| compound | system | method | remark | activation barrier (from the adsorbed state) [eV] | transition-state energy (relative to the separated reactants) [eV] |
|---|---|---|---|---|---|
| SiOCH, modeled as methylated amorphous SiO$_2$ with 2.8 Si-CH$_3$ and 1.4 OH per nm² | reaction OH* + pyrrole → NC4H4* + H2O, in-plane cell area 1.45 nm² | rev-vdW-DF2//r²SCAN+rVV10 | r2SCAN+rVV10 missed its lab check on barriers; one patch of a glass that a learned potential made; the slab may have a lower form | 1.95 | 1.31 |